Simulation summary

Within r2SCAN+rVV10, a free-standing (011) slab of polar orthorhombic (Pca21) HfO2 with 4 cation layers (c as polar axis, F⁻ bound to the positive polar surface and F on O sites of the negative one, areal density 1 per 37 Å² each) (remark: not checked against measurements) is found to have an interlayer spacing between cation layers 1 and 2 (numbered from the positively polarized surface) of 1.351 Å, an interlayer spacing between cation layers 2 and 3 (numbered from the positively polarized surface) of 2.040 Å and an interlayer spacing between cation layers 3 and 4 (numbered from the positively polarized surface) of 1.548 Å.

a free-standing (110) slab of polar orthorhombic (Pca21) ZrO2 with 8 cation layers (1 × 2 surface unit cell, both faces bare, polar direction [001]) was studied in r2SCAN+rVV10 (remark: not checked against measurements), where its d_1,2 (cation layers numbered from the surface, mean of both surfaces) equals 1.324 Å, its d_2,3 (cation layers numbered from the surface, mean of both surfaces) equals 2.215 Å, its d_3,4 (cation layers numbered from the surface, mean of both surfaces) equals 1.510 Å and its d_4,5 (cation layers numbered from the surface, mean of both surfaces) equals 2.123 Å.

a free-standing (010) slab of polar orthorhombic (Pca21) Hf0.5Zr0.5O2 with 6 cation layers ([001] polar axis, Hf and Zr on alternating atomic planes, HCl adsorbed on both surfaces at 1 per 27 Å² each) was studied in r2SCAN+rVV10 (remark: not checked against measurements), where its d_1,2 (cation layers numbered from the surface, mean of both surfaces) equals 2.321 Å, its d_2,3 (cation layers numbered from the surface, mean of both surfaces) equals 2.700 Å and its d_3,4 (cation layers numbered from the surface, mean of both surfaces) equals 2.334 Å.